ZnNiAs [F-43m]; DFT (PBEsol); average DOS within approximately ±0.2 eV of the Fermi level 0.399 states/eV per atom; average electron speed at the Fermi level 7.195 10⁵ m/s; G_VRH 31.77 GPa; E_Hill 87.95 GPa; second-order elastic constant C11 163.1 GPa; second-order elastic constant C12 108.3 GPa
Ag2SbGaSe4 [Fmm2]; HSE06 hybrid DFT (remark: doubtful: it includes the strain energy of another functional's geometry); ΔE relative to the I-4 configuration -10.01 meV per atom
CCl2F2 [Fdd2], at 2 GPa; r2SCAN+D3(BJ); volume 16.6 Å³/atom
TaIrGe [P4/nmm]; DFT (PBEsol); volume 18.7 Å³/atom